| compound | symmetry | case | method | result |
|---|---|---|---|---|
| Al2CS | R-3m | - | RPA@r2SCAN | formation energy from the elements -0.65 eV/atom |
| W3VO8 | #71 | - | PBEsol | density of states N(E) averaged over approximately E_F ± 0.4 eV 0.390 states/eV per atom; spin polarisation in the vicinity of the Fermi level 0.96 %; maximum atom-resolved spin moment 0.871 μ_B |
| Pu2Rh2In | P4/mbm | +3% shear strain between [110] and [001] | HSE06 | net magnetic moment μ 2.01 μB/atom |
| Ga4Ti2Hf | #71 | P = 4 GPa | r2SCAN | distance from hafnium to the furthest atom in its first coordination sphere 3.137 Å; relative volume variation -2.974 % |